Calculated properties

crystal; space group; functional; birefringence (extraordinary less ordinary index)
Cu4I3Br; P-43m; GGA-PBEsol; 0.000
InGa3N4; P-43m; GGA-PBEsol; 0.000